Q: What does hybrid DFT (HSE06) give for a Sc vacancy defect in cubic scandium sesquioxide (space group Ia-3, no. 206) (on the Sc site with 6 O neighbours at a mean 2.12 Å, net spin 1 μB at charge -2 and 0 μB at charge -3) (remark: one charge is never the lowest (negative U))?
A: The (2-/3-) level relative to the valence band maximum is 1.48 eV and the (2-/3-) level's depth below the conduction band minimum is 4.23 eV.

Q: What does HSEsol give for a Sc-on-Hf substitution paired with a Ta-on-Hf substitution in baddeleyite-type hafnium(IV) oxide (in its lowest form at each charge) (remark: not checked against measurements)?
A: The acceptor ionization energy (0/-) is 4.86 eV, the shift per unit pressure of the (0/-1) defect level measured from the valence band edge, ET − EV is 27 meV/GPa and the d(EC − ET)/dp, 0/-1 level is -16 meV/GPa.

Q: What does DFT (r2SCAN) give for a F-on-O substitution paired with a Sr-on-Hf substitution in hafnium zirconate (space group Pc, no. 7) (an ordered alloy, in its lowest form at each charge) (remark: one charge would lose its carrier to a band; not checked against measurements)?
A: The (-/3-) level relative to the valence band maximum is 4.61 eV, the shift per unit pressure of the (-1/-3) defect level measured from the valence band edge, ET − EV is 9 meV/GPa and the d(EC − ET)/dp, -1/-3 level is 4 meV/GPa.

Task: estimate the hybrid DFT (HSE06) result for a C antisite on the Si site paired with a C antisite on the Si site in 3C-carborundum (in its lowest form at each charge) (remark: not checked against measurements).
Answer: (2+/+) level relative to the valence band maximum 0.19 eV, shift per unit pressure of the (+2/+1) defect level measured from the valence band edge, ET − EV -5 meV/GPa and d(EC − ET)/dp, +2/+1 level 2 meV/GPa

Task: estimate the hybrid DFT (HSE06) result for a Ga-on-Al substitution paired with an O vacancy defect in α-aluminum(III) oxide (space group R-3c, no. 167) (in its lowest form at each charge) (remark: its two charges lie on unlike sites or axes; not checked against measurements).
Answer: (2+/0) level relative to the valence band maximum 3.23 eV, shift per unit pressure of the (+2/0) defect level measured from the valence band edge, ET − EV -16 meV/GPa and d(EC − ET)/dp, +2/0 level 67 meV/GPa